DFT results

crystal & space group & system & theory & remark & result \\
\hline
diamond (C) & - & substitutional Pt dopant (Pt$_\text{C}$), lowest-energy configuration for each charge state & DFT (r2SCAN) & - & algebraically smallest eigenvalue of P$_{ij}$, the elastic dipole tensor, in the +1 charge state with E$_{F}$ at the valence-band edge (positive if the crystal expands) 35.7 eV; elastic dipole P$_{mid}$ (intermediate eigenvalue, positive for outward expansion of the crystal), charge +1, E$_{F}$ = VBM 35.7 eV; highest principal component of the elastic dipole tensor, P$_{max}$ (charge state +1, Fermi level at the valence band maximum, positive for expansion of the host) 48.3 eV \\
4H-SiC & - & C–Ga complex (C$_\text{i}$–Ga$_\text{Si}$), lowest-energy configuration for each charge state & DFT (r2SCAN) & not checked against measurements & lowest principal value of the force dipole tensor at defect charge q = 0 (positive when it dilates the crystal) 12.7 eV; second-largest principal component of the elastic dipole tensor for charge state 0 (positive if the defect expands the lattice) 16.2 eV; largest principal value of the elastic dipole tensor in charge state 0 (positive for lattice expansion) 34.7 eV \\
monoclinic HfO$_{2}$ & P2$_{1}$/c, #14 & W–La complex (W$_\text{Hf}$–La$_\text{Hf}$), lowest-energy configuration for each charge state & DD-r²SCAN & not checked against measurements & algebraically smallest eigenvalue of P$_{ij}$, the elastic dipole tensor, in the +1 charge state with E$_{F}$ at the valence-band edge (positive if the crystal expands) 4.5 eV; elastic dipole P$_{mid}$ (intermediate eigenvalue, positive for outward expansion of the crystal), charge +1, E$_{F}$ = VBM 15.3 eV; highest principal component of the elastic dipole tensor, P$_{max}$ (charge state +1, Fermi level at the valence band maximum, positive for expansion of the host) 17.3 eV \\
m-ZrO$_{2}$ & - & Ta–Cl complex (Ta$_\text{Zr}$–Cl$_\text{O}$), lowest-energy configuration for each charge state & DD-r²SCAN & not checked against measurements & algebraically smallest eigenvalue of P$_{ij}$, the elastic dipole tensor, in the -2 charge state with E$_{F}$ at the valence-band edge (positive if the crystal expands) 0.9 eV; elastic dipole P$_{mid}$ (intermediate eigenvalue, positive for outward expansion of the crystal), charge -2, E$_{F}$ = VBM 13.4 eV; highest principal component of the elastic dipole tensor, P$_{max}$ (charge state -2, Fermi level at the valence band maximum, positive for expansion of the host) 28.8 eV \\
zinc-blende GaAs & F-43m & Ga on As's site next to N on As's site, in its lowest form at each charge & hybrid DFT (HSE06) & the spin is unsure & lowest principal value of the force dipole tensor at defect charge q = 0 (positive when it dilates the crystal) -13.0 eV; second-largest principal component of the elastic dipole tensor for charge state 0 (positive if the defect expands the lattice) -12.1 eV; largest principal value of the elastic dipole tensor in charge state 0 (positive for lattice expansion) -8.2 eV \\
wurtzite AlN & - & Sc–Sc complex (Sc$_\text{Al}$–Sc$_\text{Al}$), lowest-energy configuration for each charge state & DD-r²SCAN & not checked against measurements & lowest principal value of the force dipole tensor at defect charge q = 0 (positive when it dilates the crystal) 12.6 eV; second-largest principal component of the elastic dipole tensor for charge state 0 (positive if the defect expands the lattice) 23.0 eV; largest principal value of the elastic dipole tensor in charge state 0 (positive for lattice expansion) 23.5 eV \\
α-quartz GeO$_{2}$ & P3$_{1}$21, #152 & interstitial Ga atom (Ga$_\text{i}$), in the lowest-lying minimum on its diffusion path & DFT-PBEsol & a rival form or path lies close; not checked against measurements & algebraically smallest eigenvalue of P$_{ij}$, the elastic dipole tensor, in the +3 charge state with E$_{F}$ at the valence-band edge (positive if the crystal expands) -0.6 eV; elastic dipole P$_{mid}$ (intermediate eigenvalue, positive for outward expansion of the crystal), charge +3, E$_{F}$ = VBM 0.1 eV; highest principal component of the elastic dipole tensor, P$_{max}$ (charge state +3, Fermi level at the valence band maximum, positive for expansion of the host) 3.3 eV \\
wurtzite GaN & - & N–Mn complex (N$_\text{i}$–Mn$_\text{Ga}$), lowest-energy configuration for each charge state & DD-r²SCAN & not checked against measurements & algebraically smallest eigenvalue of P$_{ij}$, the elastic dipole tensor, in the +1 charge state with E$_{F}$ at the valence-band edge (positive if the crystal expands) 5.1 eV; elastic dipole P$_{mid}$ (intermediate eigenvalue, positive for outward expansion of the crystal), charge +1, E$_{F}$ = VBM 14.9 eV; highest principal component of the elastic dipole tensor, P$_{max}$ (charge state +1, Fermi level at the valence band maximum, positive for expansion of the host) 22.0 eV \\